Crystal	Space group	Theory	Average manganese spin moment with its induced spin polarisation included [μB]
orthorhombic LiMnPaSe4	Imma	r²SCAN+rVV10	5